Simulation summary

Task: estimate the HSE06 result for Ti_Ga-H complex near the a-Al2O3/a-InGaZnO4 interface (2.2 Å into the a-InGaZnO4 from interface 1) (remark: one site in one model; includes a wider rearrangement of the stack; not checked against measurements).
Answer: binding energy of H relative to interstitial H at 4.7 Å into the amorphous InGaZnO4, positive for bound, EF at the a-InGaZnO4 VBM -0.28 eV, H binding energy relative to interstitial H 4.7 Å into a-InGaZnO4, positive if bound, EF at midgap of a-InGaZnO4 -0.28 eV and hydrogen binding energy with respect to interstitial H 4.7 Å into amorphous InGaZnO4 (positive = bound), Fermi level at the conduction-band minimum of amorphous InGaZnO4 -0.28 eV